DFT results

## CsSb5Te8 (C2/m, monoclinic)
HSE06 results
computed least direct gap: 0.86 eV

## Al2SnO5 (Pnnm, orthorhombic)
HSE06 results
computed least direct gap: 4.37 eV

## BaSbF5 (Pbcm, orthorhombic)
HSE06 results
computed least direct gap: 6.22 eV

## PbZnF6 (R-3)
HSE06 results
computed least direct gap: 4.09 eV